r2SCAN+SOC run on La2Zn4Ga3Sn (P-4m2, tetragonal) finished: N(E) within ~0.4 eV of EF = 0.264 states/eV per atom